{"formula": "Fe4Pd2PtNi", "sg": "C2/m", "xc": "MACE-MPA-0 (machine-learned potential)", "modulus of rigidity (Hill average) [GPa]": 74.34, "Young's modulus (Voigt–Reuss–Hill average) [GPa]": 195.3, "Poisson's ratio (Hill)": 0.314, "polycrystalline longitudinal sound velocity [km s⁻¹]": 5.070, "transverse elastic wave velocity in the polycrystal [km s⁻¹]": 2.641, "Debye temperature from elastic constants [K]": 370.1}